First-principles data

BiSbO₃ [P2₁] by DFT (PBEsol) (remark: doubtful: the cell and its end members may not have kept one structure) => energy of mixing ΔE_mix (reference states: Bi₂O₃ and Sb₂O₃, both in space group P21/c) -11.30 meV/atom
intermetallic TaRh₃ [P6₃/mmc], (101̄0) surface plane, 9.5 Å thick film by r2SCAN meta-GGA => vacuum work function 4.42 eV
intermetallic Sr₂PdAg [P2₁/m], (010) surface plane, 9.2 Å thick film by TASK => vacuum work function 1.99 eV
intermetallic YAuBi₂ [P4/mmm], V_Au× center, 32-atom supercell, elemental reference states by MACE-MPA-0 (machine-learned potential) => ΔE_f 0.62 eV
magnesium lanthanum rhodium silicide MgLaRhSi₂ [I4̄m2], Zn_Si center, substituted fraction x = 1/10 by r2SCAN+SOC => DOS within ~0.4 eV of E_F 0.550 states/eV per atom
tantalum niobium titanium carbide Ta₂Nb₂TiC₅ [R3m], Hf_Nb center (site 2 of 2), substituted fraction x = 1/8 by DFT-LDA (remark: doubtful: it includes the strain energy of another functional's geometry) => substitution energy -0.66 eV
niobium tungsten molybdenum selenide Nb₂WMoSe₈ [P6̄m2], W_Se× center (site 3 of 4), 36-atom host supercell by r2SCAN+D3(BJ) => avg. 1NN radial relaxation around the defect (+ outward, − inward) -0.085 Å, max. displacement of host atoms 0.106 Å
Cu₄CaCdSi₂Te₈ [Amm2] by HSE06 hybrid DFT => calculated VBM–CBM gap 1.22 eV
intermetallic SrAg₂GaSn [I4mm], Cu_Ag center, substituted fraction x = 1/10 by r2SCAN meta-GGA => substitution energy 0.13 eV
scandium zirconium carbide Sc₂Zr₃C₄ [C2/m], (110) surface plane, 12.5 Å thick film by HSE06 hybrid DFT (remark: doubtful: it includes the strain energy of another functional's geometry) => surface energy 2.93 J m⁻²
CdGa2Se2Te2 [P1] by DFT (PBEsol) => modulus of rigidity (Hill average) 18.22 GPa, polycrystalline Young's modulus (Hill) 46.08 GPa, VRH Poisson's ratio 0.264
magnesium tin zinc oxide MgSnZn₂O₄ [Cm], Au_Zn center (site 2 of 2), substituted fraction x = 1/8 by DFT (PBEsol) => substitution energy 2.41 eV
Y5Pd2Ag [Fmmm], neutral Pd vacancy, 32-atom cell by DFT (PBEsol) => DOS within ~0.4 eV of E_F 1.158 states/eV per atom
intermetallic MnNi₆Al [P4/mmm] by MGGAC => DOS within ~0.4 eV of E_F 0.548 states/eV per atom, spin polarisation near the Fermi level -33.52 %, largest on-site spin moment 3.689 μ_B
Rb2AgCl7 [C2/m] by r2SCAN+D3(BJ)-ATM => ΔE_f -1.19 eV per atom
TiMo₂S₅Se [Cm], freestanding sheet, 2 monolayers by rVV10 => DOS within ~0.2 eV of E_F 0.428 states/eV per atom